HSE06 run on Si2N2O (Cmc21), B on Si's site next to P on Si's site, in its lowest form at each charge (remark: it may have changed its form; not checked against measurements) finished: ΔE_form (-2% biaxial strain, (001) plane, q = 0) = -151 meV